Q: What does HSE06 on r2SCAN geometries give for Bi_Si at the 30° Shockley partial in elemental silicon (Fd-3m) (Burgers vector 1/6⟨112⟩, line along ⟨110⟩, glide plane (111), core structure: glide set, with its core atoms paired along the line, one defect per 15.4 Å of line) (remark: the same calculation in r2SCAN missed its lab check)?
A: The binding energy to the dislocation in charge state +1 (positive = attractive) is 0.32 eV.

Q: What does r²SCAN give for Al on Ga's site at the threading edge (a-type) dislocation in GaN (P63mc) (Burgers vector 1/3⟨11-20⟩, line along [0001], glide plane (1-100), core structure: 5/7 ring, one defect per 10.4 Å of line) (remark: this method missed its lab check in Si)?
A: The binding energy to the dislocation in charge state 0 (positive = attractive) is 0.18 eV.